formula, space group, case, method, remark, result
Li₄Y₄Se₃STe₄, "Pm, monoclinic", -, DFT (r2SCAN), -, formation energy -1.71 eV/atom
Ga₃In₅Sb₈, "C2/m, monoclinic", -, hybrid DFT (HSE06), -, "near-Fermi-level density of states (DOS, window half-width ≈ 0.4 eV) 0.504 states/eV per atom"
In3Se4, R-3m, at 2 GPa, r2SCAN+D3(BJ), -, relative volume variation -4.373 %
Co₈Mn₄VTa₃, "Pm-3m, cubic", -, DFT (r2SCAN), -, magnetization M 1.50 μ_B/atom
MgCdO₂, "I-42d, tetragonal", -, DFT (r2SCAN), -, volumetric mass density 5.041 g cm⁻³; mean NN distance 2.028 Å; lattice parameter a 4.866 Å; lattice parameter c 9.388 Å; average nearest-neighbor distance at the 4-coordinate Mg site 1.967 Å
VCaO₂, "C2/m, monoclinic", -, DFT-PBEsol, -, magnetization M 0.00 μ_B/atom
WCl6, R-3, +2.25% shear strain between [1-100] and [11-20], DFT (LDA), doubtful, effective mass of electrons 1.48 m0
V₈TaZr₃, "R3m, rhombohedral", -, hybrid DFT (HSE06), -, formation energy 0.05 eV/atom
Ti3Si5Ge, C2, -0.75% uniaxial strain along [100], hybrid DFT (HSE06), -, calculated band-gap energy 0.00 eV
Y₆As₂Sb₃Bi, "C2/m, monoclinic", -1.5% isotropic strain within the (001) plane, OFR2, -, "near-Fermi-level density of states (DOS, window half-width ≈ 0.4 eV) 0.137 states/eV per atom"
Pt₃Pd₃Ta₂Mg₄, "P4/mmm, tetragonal", -, r2SCAN+rVV10, -, "near-Fermi-level density of states (DOS, window half-width ≈ 0.4 eV) 0.413 states/eV per atom"
MnV₄, "R-3m, rhombohedral", in the unit cell of V₄W, DFT (LDA), -, calculated band-gap energy 0.00 eV
IrFeSe₃, "Cmc2₁, orthorhombic", -, SevenNet-l3i5 (machine-learned potential), without LO-TO splitting, ω_max(Γ) 282 cm⁻¹
Al₂Ca₆O, "Fm-3m, cubic", -, hybrid DFT (HSE06), -, V/N 27.0 Å³ per atom
In₃ScS₆, "R-3, rhombohedral", "biaxially strained by +1% in the (10-10) plane, cell otherwise fixed", hybrid DFT (HSE06), -, calculated smallest valence-to-conduction band gap at the same k-point 2.074 eV
B1 aluminium nitride, -, uniaxial [001] strain of +1.5%, rVV10, -, effective mass of electrons 0.38 m0
YRh2P2, P4/nmm, +2% uniaxial strain along [001], DFT-PBEsol, -, calculated band-gap energy 0.00 eV
Ru₁₂Mo, "Im-3, cubic", +0.75% isotropic strain within the (001) plane, PET-OMat-S (machine-learned potential), -, "strain energy per atom 2.403 meV atom⁻¹; average in-plane normal stress (+ tensile, − compressive) 3.449 GPa"
La₂Na₂SbCl₅, "I4/mmm, tetragonal", under 0.5 GPa pressure, r2SCAN+D3(BJ), -, V/N 32.9 Å³ per atom
Ni3Ag3Sn2, P4mm, -1.2% biaxial strain in the (001) plane, DFT (r2SCAN), doubtful, strain energy per atom 0.600 meV atom⁻¹
PdCo₄, "I4/mmm, tetragonal", "biaxially strained by +1.5% in the (100) plane, cell otherwise fixed", DFT-PBEsol, -, "near-Fermi-level density of states (DOS, window half-width ≈ 0.2 eV) 1.116 states/eV per atom; spin polarization ratio near the Fermi energy -71.53 %; highest spin magnetic moment among all atomic sites 1.842 μ_B; strain energy per atom 8.288 meV atom⁻¹; average in-plane normal stress (+ tensile, − compressive) 7.319 GPa"
CoGdGe₃, "I4mm, tetragonal", -, PET-OMat-S (machine-learned potential), -, c44 34.08 GPa; ν_VRH 0.318; longitudinal wave speed c_L in a polycrystal 4.328 km s⁻¹; polycrystalline transverse sound velocity 2.237 km s⁻¹; Debye temperature from elastic constants 283.9 K
Re2MoTe6, C2/m, at 6 GPa, HLE17, -, "near-Fermi-level density of states (DOS, window half-width ≈ 0.2 eV) 0.564 states/eV per atom"
CsBrF₂, "P6₃/mmc, hexagonal", -, DFT (r2SCAN), -, c11 20.57 GPa; c12 13.57 GPa; c13 11.10 GPa; c33 13.55 GPa; c44 -0.75 GPa